First-principles data

Ti3C2V [P63/mmc]; hybrid DFT (HSE06); lowest optical phonon at the zone centre (negative if imaginary): 40.97 cm⁻¹
SrCaMgAsSb [Cmc21]; DFT (r2SCAN); lowest optical phonon at the zone centre (negative if imaginary): 59.29 cm⁻¹; mean lattice thermal conductivity at 300 K: 2.668 W/(m K); mean lattice thermal conductivity at 300 K with a single isotope of each element: 2.689 W/(m K)
Cs2Na2ZrS3Se [P1], constrained to the Cs2Ag2ZrS3Se lattice; DFT (PBEsol); lowest optical phonon at the zone centre (negative if imaginary): 38.01 cm⁻¹; mean electronic relative permittivity: 4.128; long-wavelength refractive index (mean over directions): 2.032
VW2 [I4/mmm], +1.5% shear strain between [001] and [110]; DFT (r2SCAN); lowest optical phonon at the zone centre (negative if imaginary): 164.0 cm⁻¹